DFT results

PBEsol predicts that VO₂ (space group Imma) has a highest spin magnetic moment among all atomic sites of 0.745 μB.